Calculated properties

211 MAX phase AlNb2C, (11-20) surface, 4.7 Å film; DFT-PBE; density of states within about 0.2 eV of the Fermi energy: 0.499 states/eV per atom
Rh3Cu2Pd intermetallic (space group P-62m); DFT-PBE; heat of formation: 0.10 eV per atom
Sb2SeTe2 (space group R3m), two-dimensional (2D) nanosheet, 3 layers; PBE+D3 (remark: doubtful); EA: 4.91 eV
graphite (carbon) (space group P63/mmc), two-dimensional (2D) nanosheet, 1 layer; rev-vdW-DF2; lowest Γ-point phonon frequency excluding acoustic modes (imaginary reported as negative): 866.4 cm^-1
Rb2H4ZnCdO2I6 (space group P1); revPBE+D3(BJ) (remark: doubtful: it includes the strain energy of another functional's geometry); enthalpy of mixing ΔH_mix from the Cc end members RbH2CdOI3 and RbH2ZnOI3: -1.138 meV atom⁻¹
tetragonal chromium monoboride, (110) surface, 6.1 Å film; DFT-r2SCAN; density of states within about 0.4 eV of the Fermi energy: 0.651 states/eV per atom
B2 ZnTi, (110) surface, 6.6 Å film; DFT-PBEsol; vacuum work function: 4.41 eV
Ga2SeS (space group P3m1), sheet, 1 layer; DFT (LDA); energy of cleavage: 0.14 J m-2
HfTa2Si6 (hafnium tantalum silicide) (space group C222); r2SCAN+D3(BJ)-ATM+SOC; density of states within about 0.4 eV of the Fermi energy: 0.224 states/eV per atom
Ga3AlAs3Sb (space group Pmm2), Si substituting for As (site 1 of 3), 1 in 12; optB88-vdW (remark: doubtful: it includes the strain energy of another functional's geometry); energy of substitution: 1.27 eV
InGaPAs (space group R3m), (11-20) surface, 8.3 Å film; PET-MAD-S 1.6 (machine-learned potential); E_surf: 0.67 J m-2
CoCu3 intermetallic (space group Pm-3m); RPBE; volume per atom: 12.2 Å³ per atom